Calculated properties

Task: estimate the DFT-PBE result for TaNbN2 in P-6 (remark: doubtful: it includes the strain energy of another functional's geometry).
Answer: formation energy -1.4 eV atom⁻¹

Task: estimate the DFT-PBEsol result for a sheet of GST-124 (GeSb2Te4) (under an in-plane biaxial strain of +1%).
Answer: strain-induced change in total energy 1.578 meV/atom and avg. in-plane σ2D (tension > 0) 1.142 N/m

Task: estimate the PBE+SOC result for TaN in Fm-3m (on the lattice of ZrN).
Answer: electronic DOS in a window of about ±0.2 eV centered on the Fermi energy 0.475 states/eV per atom

Task: estimate the GFN1-xTB (tight binding) result for zirconium(IV) selenide (ZrSe2) in P63/mmc (remark: doubtful: it relaxed to a cell whose proportions differ from the given one's by over 8%).
Answer: atomic volume 24 Å³ per atom

Task: estimate the MACE-MPA-0 (machine-learned potential) result for WTiO4 in Pmn21 (pressurized to 6 GPa) (remark: doubtful: it relaxed to a cell whose proportions differ from the given one's by over 8%).
Answer: atomic volume 11 Å³ per atom

Task: estimate the DFT-PBE result for lanthanum scandium oxide (LaScO3) in P3m1.
Answer: direction-averaged hole mass mh (harmonic mean) 1.911 m₀

Q: What does PBE+D3(BJ) give for gamma-indium(II) selenide in R3m (pressurized to 3 GPa)?
A: The volume strain εV is -8.008 %.

Task: estimate the rigid-ion Morse (force field) result for Ge3SiO8 in P2 (+3% uniaxial deformation along [100]).
Answer: strain-induced change in total energy 9.467 meV/atom and uniaxial normal stress (compression negative) 11.06 GPa

Q: What does DFT-PBE give for ScInGa2O6 in Cm (+3% equibiaxial strain in (001)) (remark: doubtful)?
A: The direction-averaged hole mass mh (harmonic mean) is 3.903 m₀.

Task: estimate the PET-OMat-S (machine-learned potential) result for SiGe5N8 in Pm (-3% equibiaxial strain in (001)).
Answer: strain-induced change in total energy 25.89 meV/atom and average in-plane stress (tensile positive) -11.46 GPa

Task: estimate the DFT-PBEsol result for TmCo3Ag2 in P6/mmm.
Answer: atomic volume 16 Å³ per atom

Q: What does DFT (LDA) give for BaSrTe2O6 in Pm (+2% equibiaxial strain in (001))?
A: The cell length a is 4.389 Å, the lattice parameter b is 5.961 Å, the c lattice constant is 6.771 Å, the ρ is 5.633 g/cm^3, the mean nearest-neighbour (NN) spacing is 2.042 Å and the minimum distance from O to its nearest neighbors is 1.882 Å.